VNiTe$_{2}$ (space group P-3m1) by r2SCAN+rVV10 -> shear modulus 32 GPa, Young's modulus 82 GPa